We ran r²SCAN+rVV10 on Cs2MgU2Se6 (C2/m) and found that its plasma frequency is 0.51 eV, its Fermi velocity vF (rms) is 1.24 ×10⁵ m/s, its ρ0 × λ is 259 ×10⁻¹⁶ Ω m², its smallest principal plasma frequency is 0.06 eV, its maximum plasma energy ħω_p is 0.85 eV and its ρλ product along the best axis is 93.6 ×10⁻¹⁶ Ω m². We ran r²SCAN shifted to the HSE06 gap + spin-orbit coupling on Cs3Rb2NpO6 (C2/m) and found that its refractive index na at 589 nm is 1.86, its index of refraction for b-polarized light (589 nm) is 1.87 and its index of refraction at 589 nm for light polarized perpendicular to the ab-plane is 1.90. We ran r²SCAN on Nb3AuGa (P213) and found that its perceptual lightness L* is 82, its colour parameter a* is -1, its b* (CIELAB color) is 3 and its chroma in the CIE L*a*b* colour space is 3. We ran r²SCAN on HfZr3Ag2 (P4mm) and found that its perceptual lightness L* is 79, its colour parameter a* is 2, its b* (CIELAB color) is -4 and its chroma in the CIE L*a*b* colour space is 4. We ran r²SCAN + spin-orbit coupling on K2Te4O9 (P21/c) and found that its spin-orbit-induced spin splitting in the valence band is 0.00 meV, its valence-band linear Rashba/Dresselhaus spin-splitting coefficient is 0.00 eV Å, its spin-orbit-induced spin splitting in the conduction band is 0.00 meV and its conduction-band spin-splitting coefficient α is 0.00 eV Å. When Cs4SnO4 (P21/c) is calculated with r²SCAN+rVV10, the electron occupation of the 5p subshell per cesium atom is 5.9, the mean energy of the filled cesium 5p states measured from the valence band edge is -7.45 eV, the electron occupation of the 5s subshell per tin atom is 0.8, the mean energy of the filled tin 5s states measured from the valence band edge is -6.08 eV, the electron occupation of the 5p subshell per tin atom is 1.1 and the mean energy of the filled tin 5p states measured from the valence band edge is -1.98 eV. We ran r²SCAN+U on CaFe2(SeO3)4 (P1) and found that its elastic shear modulus is 30.6 GPa, its elastic modulus (E) is 78.2 GPa, its Poisson coefficient is 0.28, its volumetric mass density is 4.21 g cm⁻³, its B is 56.3 GPa and its Ranganathan–Ostoja-Starzewski anisotropy index is 0.61. When HfZr9Sn2 (P4/mmm) is calculated with r²SCAN, the (ρλ)_max (worst transport axis) is 18.8 ×10⁻¹⁶ Ω m². When Na6Cu9(PO4)8 (P-1) is calculated with r²SCAN, the DOS effective mass md* of the conduction band is 11 m₀, the 300 K effective density of conduction-band states NC is 9.6e+20 cm⁻³, the energy separation to the next conduction band of the same spin is 0.08 eV, the absolute energy difference between the majority- and minority-spin conduction band edges is 0.07 eV, the hole effective mass is 4.1 m₀ and the effective hole mass for density of states calculations is 2.4 m₀. We ran r²SCAN+rVV10 on Ba8Cu3In4N5 (Immm) and found that its ε1 at 633 nm is 7.1 and its imaginary relative permittivity (2nk) at 633 nm is 11. We ran r²SCAN on Fe5Zn3 (Cmmm) and found that its avg. Bader charge (Fe) is 0.06 e and its avg. Bader charge (Zn) is -0.10 e. We ran r²SCAN + spin-orbit coupling on Li4SiO4 (Cmcm) and found that its spin-orbit-induced spin splitting in the valence band is 0.00 meV, its valence-band linear Rashba/Dresselhaus spin-splitting coefficient is 0.00 eV Å, its spin-orbit-induced spin splitting in the conduction band is 0.00 meV and its conduction-band spin-splitting coefficient α is 0.00 eV Å. When La3AsO7 (Cmcm) is calculated with r²SCAN, the energy separation between the two highest valence bands is 0.04 eV. When Sr2NiRh3Sb4 (P-4m2) is calculated with r²SCAN, the imaginary part of the dielectric constant due to interband transitions at 3 eV is 5.7 and the imaginary part of the dielectric constant due to interband transitions at 5 eV is 7.8. When Cu2GaBS4 (I-4) is calculated with r²SCAN, the in-plane (ab) electron effective mass is 0.40 m₀ and the c-axis electron effective mass is 0.54 m₀. When C16H8F4I2N2O2 (P-1) is calculated with r²SCAN+rVV10, the NN C–H separation is 1.08 Å, the NN O–N separation is 1.29 Å, the NN C–F separation is 1.34 Å, the first-neighbor distance r(C–C) is 1.37 Å and the NN C–I separation is 2.09 Å. When CsUS3 (Pm-3m) is calculated with r²SCAN+rVV10, the NN U–S separation is 2.61 Å and the NN Cs–S separation is 3.69 Å. We ran r²SCAN on Co7Ga3 (C2/m) and found that its C46 is 31.5 GPa. We ran r²SCAN on Pd3Cu2Zn (P4/mmm) and found that its imaginary part of the dielectric constant due to interband transitions at 3 eV is 9.6 and its imaginary part of the dielectric constant due to interband transitions at 5 eV is 5.3. When LaOF (Pnma) is calculated with r²SCAN, the ⟨V_Bader⟩(La) is 18.3 Å^3, the ⟨V_Bader⟩(O) is 16.0 Å^3 and the ⟨V_Bader⟩(F) is 13.4 Å^3. We ran r²SCAN on Pd3AgB (Pm-3m) and found that its elastic shear modulus is 57.1 GPa, its elastic modulus (E) is 153 GPa, its Poisson coefficient is 0.34, its volumetric mass density is 10.1 g cm⁻³, its B is 162 GPa and its Ranganathan–Ostoja-Starzewski anisotropy index is 1.0. We ran r²SCAN on CaAuIn (P-6m2) and found that its imaginary part of the dielectric constant due to interband transitions at 0.5 eV is 22, its imaginary part of the dielectric constant due to interband transitions at 0.75 eV is 13, its imaginary part of the dielectric constant due to interband transitions at 1 eV is 12, its imaginary part of the dielectric constant due to interband transitions at 1.25 eV is 24, its imaginary part of the dielectric constant due to interband transitions at 1.5 eV is 24 and its imaginary part of the dielectric constant due to interband transitions at 2 eV is 11. We ran r²SCAN on Ca3Pd3TlPb2 (Amm2) and found that its C_abs/V of a small sphere in water (400–700 nm) is 24 μm²/μm³ and its C_abs/V of a small sphere in water (700–1350 nm) is 5.3 μm²/μm³. We ran r²SCAN on MgCu4Sn (F-43m) and found that its calculated E_gap with SO coupling is 0.00 eV.